Q: What does PBEsol+D3(BJ) give for Cs2HIRb2Te (No. 44)?
A: The enthalpy of formation is -1.0 eV/atom.

Task: estimate the r2SCAN+rVV10 result for LiNi2IO6 (R3).
Answer: enthalpy of formation -1.1 eV/atom

Q: What does MACE-MPA-0+D3(BJ) (machine-learned potential) give for AlInK2O4 (No. 10)?
A: The enthalpy of formation is -2.1 eV/atom.

Q: What does r2SCAN give for Ga5P3Se3 (No. 25)?
A: The enthalpy of formation is -0.6 eV/atom.